- Cu2InBSe4 (I-4): AMSET without the carriers' screening of phonons (r2SCAN's bands fitted to HSE06's, with spin-orbit coupling) POP share of the total hole scattering rate at 600 K (pure crystal) 95 %, AMSET p-type PF_best/PF_worst at 600 K and the optimal doping for the best axis 1.4, (S²σ)_max for hole doping along the highest-PF axis (AMSET, T = 600 K) 25.5 μW/(cm K²), σ (p = 10¹⁹ cm⁻³, 600 K, AMSET) 27 S/cm, AMSET-calculated mobility at 600 K for a hole concentration of 10¹⁹ cm⁻³ 17 cm²/Vs
- Ca4Cu2O7 (P21/c): AMSET without the carriers' screening of phonons (r2SCAN's bands fitted to HSE06's, with spin-orbit coupling) POP share of the total hole scattering rate at 600 K (pure crystal) 99 %, AMSET p-type PF_best/PF_worst at 600 K and the optimal doping for the best axis 1.9, (S²σ)_max for hole doping along the highest-PF axis (AMSET, T = 600 K) 2.2 μW/(cm K²), σ (p = 10¹⁹ cm⁻³, 600 K, AMSET) 3 S/cm, AMSET-calculated mobility at 600 K for a hole concentration of 10¹⁹ cm⁻³ 2 cm²/Vs